Simulation summary

At the HSE06-D3(BJ)//r²SCAN+rVV10 with a ωB97M-V cluster correction level, the etch step (*Ge)2GeF2 + HF(g) + HF(g) → (*Ge)GeF3 + *GeH + HF(g) (HF breaking the Ge-Ge back bond, with a second HF as the proton's relay; once the site has reacted with 1 HF) on (111) surface of germanium with every outermost atom terminated by a single hydrogen atom (cell area 1.25 nm²) (remark: not checked against measurements) shows a co-adsorption energy of both molecules before reaction (negative if bound) of -0.86 eV, a reaction energy (from the separated reactants to the separated products) of -0.12 eV, a reaction energy (from the separated reactants to the adsorbed products, before desorption) of -0.40 eV and a desorption energy of the gaseous product of 0.28 eV.
At the HSE06-D3(BJ)//r²SCAN+rVV10 with a ωB97M-V cluster correction level, the etch step (*N)2SiF2 + HF(g) + HF(g) → (*N)SiF3 + *NH + HF(g) (HF breaking the Si-N back bond, with a second HF as the proton's relay; once the site has reacted with 1 HF) on amorphous Si$_3$N$_4$ with NH$_2$ and NH surface densities of 4.3 and 4.3 nm⁻² (attack on the 1.73 Å bond of the Si with pre-reaction bonds to F (1.59, 1.61 Å) and N (1.73, 1.75 Å), in a cell of 1.16 nm²) (remark: not checked against measurements; a proton is already shared or passed in the adsorbed state; one patch of a glass that a learned potential made; one site of one small amorphous model; the surface is metastable, as it has a lower form) shows a co-adsorption energy of both molecules before reaction (negative if bound) of -1.47 eV.
According to HSE06-D3(BJ)//r²SCAN+rVV10 with a ωB97M-V cluster correction, the etch step (*O)Si(OH)3 + H2O(g) + NH3(g) → *OH + NH3(g) + Si(OH)4(g) (H2O breaking the last Si-O back bond, with NH3 as the proton's relay; once the site has reacted with 2 H2O) on SiO$_2$ (amorphous, OH surface density 4.1/nm²) (reacting Si initially has O nearest neighbors at 1.60, 1.61, 1.63 and 1.64 Å and loses its bond to the one at 1.63 Å, 1.45 nm² cell) (remark: not checked against measurements; one patch of a glass that a learned potential made; one site of one small amorphous model; the reference surface relaxed to a lower form; the surface is metastable, as it has a lower form) has a co-adsorption energy of both molecules before reaction (negative if bound) of -1.37 eV, a reaction energy (from the separated reactants to the separated products) of 0.93 eV, a reaction energy (from the separated reactants to the adsorbed products, before desorption) of -1.09 eV and a desorption energy of both gaseous products of 2.01 eV.
At the rev-vdW-DF2//r²SCAN+rVV10 level, the etch step (*Si)3Si(OH) + HF(g) + HF(g) → (*Si)3SiF + HF(g) + H2O(g) (HF replacing OH, with a second HF as the proton's relay) on Si(111), with one OH on each top Si atom (1.15 nm² cell) (remark: not checked against measurements) shows a co-adsorption energy of both molecules before reaction (negative if bound) of -1.61 eV, a reaction energy (from the separated reactants to the separated products) of -0.28 eV, a reaction energy (from the separated reactants to the adsorbed products, before desorption) of -1.63 eV and a desorption energy of both gaseous products of 1.34 eV.
At the HSE06-D3(BJ)//r²SCAN+rVV10 level, the etch step (*Ge)(*GeH)(*Si)Si(OH) + HF(g) + H2O(g) → (*Ge)(*Si)SiF(OH) + *GeH2 + H2O(g) (HF breaking the Si-Ge dimer bond, with H2O as the proton's relay) on Si0.5Ge0.5(100), with OH on each dimer's Si and H on its Ge, on alternate sides of the row (at the Si that starts bonded to O at 1.66, Si at 2.36, Ge at 2.40 and Ge at 2.46 Å, whose 2.46 Å bond breaks, 1.22 nm² cell) (remark: not checked against measurements; one random arrangement of the alloy) shows a co-adsorption energy of both molecules before reaction (negative if bound) of -1.22 eV and a reaction energy (from the separated reactants to the separated products) of -1.36 eV.